Computed values

| formula | space group | system | functional | result |
|---|---|---|---|---|
| monoclinic SrCaAg(110) | C2/m | d$_{slab}$ = 8.1 Å | HISS | work function φ 2.52 eV |
| tetragonal Zr$_4$CoPt | I422 | - | HSE06 hybrid DFT | calculated E$_g$ 0.00 eV |